First-principles data

We ran r2SCAN on tetragonal Ir₂AuZn₃(110) surface (space group P4/mmm, tetragonal) (4.4 Å thick film) and found that its average nearest-neighbor distance ⟨d_NN⟩ is 2.605 Å, its slab thickness between the outermost nuclei is 2.809 Å and its minimum interatomic distance is 2.578 Å.

When rhombohedral MgCu₂Se₂(11-20) surface (space group R-3m, rhombohedral) (7.8 Å thick film) is calculated with MACE-MPA-0 (machine-learned potential), the surface energy σ is 0.40 J/m^2.

We ran r²SCAN+rVV10 on an As-for-Te substitution (As_Te) (site 6 of 7) in trigonal Mo₃VSeTe₇ (space group P3m1, trigonal) (substitution level 1/21) (remark: doubtful: the moment doesn't fit the electron count, so bands are partly filled on this k-mesh) and found that its total magnetic moment per cell is 3.09 μB and its largest local magnetic moment (spin contribution) is 1.149 μB.

When a neutral Al vacancy (V_Al) in monoclinic AlSCl (space group P2₁/m, monoclinic) (48-atom cell, chemical potentials of the pure elements) is calculated with r²SCAN+D3(BJ), the formation energy E_f is 6.09 eV.

We ran LDA on monoclinic Te₃P₄ (space group C2/m, monoclinic) and found that its DOS near E_F (about ±0.4 eV) is 0.267 states/eV per atom.

When monoclinic La₆PtSe₅ (space group C2/m, monoclinic) is calculated with GAM, the DOS near E_F (about ±0.4 eV) is 1.231 states/eV per atom.

When the (010) surface of BiAs3Se6 (space group P21/m) (3.8 Å film) is calculated with WC, the valence band maximum below the vacuum level is 5.08 eV.

We ran WC on a Ge-for-Ga substitution (Ge_Ga) (site 2 of 4) in monoclinic CdGa₄P₄S (space group Cm, monoclinic) (substitution level 1/12) (remark: doubtful: it includes the strain energy of another functional's geometry) and found that its substitutional energy is 1.38 eV.

We ran r²SCAN+SOC on neutral antisite Cu on the Sn sublattice (Cu_Sn) (next to 3 Au and 3 In) in trigonal AuCuIn₂Sn₄ (space group P3m1, trigonal) (32-atom cell, chemical potentials of the pure elements) and found that its formation energy E_f is 0.49 eV.

When monoclinic TaMn₂Fe₂Cd (space group C2, monoclinic) is calculated with MACE-MPA-0 (machine-learned potential), the volume is 13.5 Å³ per atom.

We ran vdW-DF2 on a neutral Sn vacancy (V_Sn) (site 1 of 3) in monoclinic Sn₃GeSi₆ (space group Cm, monoclinic) (30-atom cell, chemical potentials of the pure elements) (remark: doubtful: it includes the strain energy of another functional's geometry) and found that its formation energy E_f is 1.62 eV.

We ran TASK on a sheet of NbPtS2Se2 (space group Pm) (3 layers) and found that its theoretical electronic band gap is 0.00 eV.

We ran PBEsol on tetragonal Ta₅Rh₄Pd (space group P4/mmm, tetragonal) (remark: without LO-TO splitting) and found that its maximum zone-center phonon frequency (no LO-TO splitting) is 200 1/cm.

When an O-for-N substitution (O_N) (next to 1 Al, 2 Ga and 1 In) in orthorhombic InGa₅Al₂N₈ (space group C222, orthorhombic) (substitution level 1/16) is calculated with r2SCAN, the theoretical largest gap near E_F is 1.956 eV and the theoretical energy gap between occupied and unoccupied states is 0.000 eV.

We ran HSE06 on S substituting for O (4-fold site) in BaCa2MgSi2O8 (space group P-3) (4.17% S) and found that its theoretical largest gap near E_F is 6.106 eV and its theoretical energy gap between occupied and unoccupied states is 6.106 eV.

When the (110) surface of Hf4IrAu (space group P4/mmm) (4.6 Å film) is calculated with r²SCAN+D3(BJ) (remark: doubtful: it includes the strain energy of another functional's geometry), the surface energy σ is 2.20 J/m^2.